Calculated properties

We ran PBE on CoNi₃Si₄Ti₄ (space group Pm) ((001) plane strained biaxially by +1%) and found that its DOS within ~0.4 eV of EF is 0.659 states/eV per atom, its strain energy Es is 2.338 meV/atom and its average in-plane stress (tensile positive) is 2.940 GPa. When Se₅Sn₃Te₃Zr (space group P3m1) (in the unit cell of ZrPt₃Se₅Te₃) is calculated with LDA (remark: doubtful: the average over energy may be far from the value at the Fermi level itself, and can even change the other way), the DOS within ~0.4 eV of EF is 0.428 states/eV per atom. We ran r²SCAN on NbV3O8 (space group Cmmm) and found that its DOS within ~0.4 eV of EF is 0.377 states/eV per atom, its spin polarization around the Fermi energy is 99.71 % and its maximum site-projected spin moment is 1.394 μB. We ran LDA on Nb2S3Se (space group P-6m2) (P3m1 order with 15% unlike pairs) (remark: doubtful) and found that its DOS within ~0.4 eV of EF is 0.696 states/eV per atom. When ordered WSe₀.₂₅Te₁.₇₅ (space group Pm) (shear strain of +1.12% between the [001] and [010] directions) is calculated with LDA, the DOS within ~0.4 eV of EF is 0.291 states/eV per atom. We ran PBEsol on Sr3CuFe2O6 (space group P4/mmm) and found that its DOS within ~0.4 eV of EF is 0.409 states/eV per atom, its spin polarization around the Fermi energy is -60.02 % and its maximum site-projected spin moment is 2.663 μB. We ran LDA on Co₇Ge₆Zr₄ (space group Im3̄m) and found that its DOS within ~0.4 eV of EF is 0.521 states/eV per atom. We ran WC on CuLiS₈Ti₄ (space group F4̄3m) (uniaxial [111] strain of +1%) (remark: doubtful) and found that its DOS within ~0.4 eV of EF is 0.488 states/eV per atom.